When thallium manganese bromide (TlMnBr$_3$) [Pnma] is calculated with HSEsol, the net moment is 0.00 μB per atom.